Calculations on a single Al adatom at an A step (with a square microfacet), with Mg in every second site of its edge, of Al(111) with GGA-PBEsol (remark: the same calculation in r2SCAN+rVV10 missed its lab check on barriers; the adatom is metastable, as it's lower once it enters or rearranges the surface; the added element's arrangement is assumed) yield a migration barrier on the upper terrace, by hopping of 0.080 eV, an activation energy for adatom hopping along the foot of the step of 0.305 eV, a descent saddle-point energy for the hop mechanism, relative to the upper-edge adsorption site of 0.779 eV, an Ehrlich–Schwoebel barrier for hopping (step-descent saddle energy minus terrace saddle energy) of 0.654 eV, a step-edge exchange barrier for downward transport, referenced to the adatom at the upper edge of 0.088 eV and an ES barrier for descent by exchange, E_saddle(step) − E_saddle(terrace) of -0.038 eV.
With r2SCAN+rVV10, we obtain for a single Ag atom adsorbed at an A-type, square-microfaceted step of Au(111) (remark: this method missed its lab check on barriers) a migration barrier on the upper terrace, by hopping of 0.106 eV, an activation energy for adatom hopping along the foot of the step of 0.378 eV, a descent saddle-point energy for the hop mechanism, relative to the upper-edge adsorption site of 0.330 eV, an Ehrlich–Schwoebel barrier for hopping (step-descent saddle energy minus terrace saddle energy) of 0.197 eV, a step-edge exchange barrier for downward transport, referenced to the adatom at the upper edge of 0.265 eV and an ES barrier for descent by exchange, E_saddle(step) − E_saddle(terrace) of 0.133 eV.
Calculations on a single Mg atom adsorbed at an A-type, square-microfaceted step of Pt(111) with RPBE (remark: the same calculation in r2SCAN+rVV10 missed its lab check on barriers) yield a migration barrier on the upper terrace, by hopping of 0.118 eV, an activation energy for adatom hopping along the foot of the step of 0.423 eV, a descent saddle-point energy for the hop mechanism, relative to the upper-edge adsorption site of 0.331 eV, an Ehrlich–Schwoebel barrier for hopping (step-descent saddle energy minus terrace saddle energy) of 0.256 eV, a step-edge exchange barrier for downward transport, referenced to the adatom at the upper edge of 0.487 eV and an ES barrier for descent by exchange, E_saddle(step) − E_saddle(terrace) of 0.412 eV.
Calculations on a single Co atom adsorbed at an A-type, square-microfaceted step of Rh(111) with GGA-PBEsol (remark: the same calculation in r2SCAN+rVV10 missed its lab check on barriers) yield a migration barrier on the upper terrace, by hopping of 0.230 eV, an activation energy for adatom hopping along the foot of the step of 0.729 eV, a descent saddle-point energy for the hop mechanism, relative to the upper-edge adsorption site of 0.591 eV, an Ehrlich–Schwoebel barrier for hopping (step-descent saddle energy minus terrace saddle energy) of 0.467 eV, a step-edge exchange barrier for downward transport, referenced to the adatom at the upper edge of 0.518 eV and an ES barrier for descent by exchange, E_saddle(step) − E_saddle(terrace) of 0.395 eV.